Task: estimate the r2SCAN+rVV10 result for Li2MgGeSe4 (space group I-42m).
Answer: net magnetic moment 0.00 μB per atom

Task: estimate the r2SCAN+rVV10 result for NaAgSiS₃ (space group Cc, No. 9).
Answer: volume 22.3 Å³ per atom

Q: What does r2SCAN give for Ag₁₅MoI₂F₁₂ (space group C2/m, No. 12) (remark: the magnetic order is undecided)?
A: The net magnetic moment is 0.15 μB per atom.

Q: What does HSE06 give for Cu₃POSe₃ (space group Cm, No. 8)?
A: The calculated least direct gap is 1.51 eV and the calculated band gap with spin-orbit coupling is 1.27 eV.

Task: estimate the HSE06 result for Tl₂LaHoO₆ (space group Pc, No. 7) (remark: 4f levels left out).
Answer: calculated least direct gap 2.22 eV and calculated band gap with spin-orbit coupling 2.21 eV

Task: estimate the r2SCAN result for CaYZn₁₇ (space group R3m, No. 160).
Answer: density 6.94 g/cm³, energy above competing phases 8 meV/atom, cohesive energy 1.89 eV/atom and states at Fermi level 0.23 per eV per atom

Task: estimate the r2SCAN result for SrAl3 (space group P63/mmc).
Answer: net magnetic moment 0.00 μB per atom

Q: What does r2SCAN give for Ti₃Fe₄Si (space group Im3̄m, No. 229)?
A: The shear modulus is 140 GPa and the Young's modulus is 349 GPa.

Q: What does r2SCAN+rVV10 give for HgOS (space group R3̄m, No. 166)?
A: The volume is 21.6 Å³ per atom.

Q: What does optB88-vdW give for TaNi₂Te₂ (space group Pnma, No. 62)?
A: The density is 9.08 g/cm³ and the states at Fermi level is 0.56 per eV per atom.

Q: What does r2SCAN+rVV10 give for a (100)-oriented RaCO₃ surface (space group P2₁/m, No. 11)?
A: The surface energy is 0.49 J/m².

Q: What does r2SCAN give for YCoSi₃ (space group I4mm, No. 107)?
A: The bulk modulus is 131 GPa.

Task: estimate the r2SCAN+rVV10 result for the (101) surface of BaCu2Te2 (space group Pnma).
Answer: surface energy 0.63 J/m²

Q: What does r2SCAN+rVV10 give for LiZn4Ga (space group P21/m)?
A: The bulk modulus is 74 GPa.

Q: What does r2SCAN give for Th₂Au₂In (space group P4/mbm, No. 127)?
A: The shear modulus is 30 GPa and the Young's modulus is 83 GPa.

Q: What does r2SCAN give for CmB₆ (space group Pm3̄m, No. 221)?
A: The bulk modulus is 181 GPa.

Q: What does HSE06, as a correction to r2SCAN+rVV10 give for a (001)-oriented Cs₃Li₂GeAsP₂ surface (space group P1̄, No. 2) (against: water)?
A: The ionisation energy by HSE06 is 1.62 eV and the electron affinity by HSE06 is -0.12 eV.

Q: What does r2SCAN give for LaHfTaO₆ (space group Pna2₁, No. 33)?
A: The shear modulus is 85 GPa and the Young's modulus is 218 GPa.

Q: What does r2SCAN+U give for V₉SiO₂₅ (space group P1̄, No. 2)?
A: The shear modulus is 35 GPa and the Young's modulus is 89 GPa.

Task: estimate the r2SCAN+rVV10 result for BaSc₂ZrS₆ (space group C2/m, No. 12).
Answer: density 3.20 g/cm³, energy above competing phases 4 meV/atom and cohesive energy 5.69 eV/atom

Q: What does HSE06 give for BeAu2O4 (space group I41/a)?
A: The calculated band gap is 2.49 eV.

Task: estimate the HSE06 result for SrCaPb₂O₆ (space group Pmn2₁, No. 31).
Answer: calculated least direct gap 1.55 eV

Task: estimate the SCAN result for YHf5Zr10O29Cl (space group P1).
Answer: volume 12.3 Å³ per atom

Q: What does r2SCANh give for Zr₂₂TaNbO₂₄N₁₆ (space group Pm, No. 6)?
A: The calculated band gap is 1.24 eV.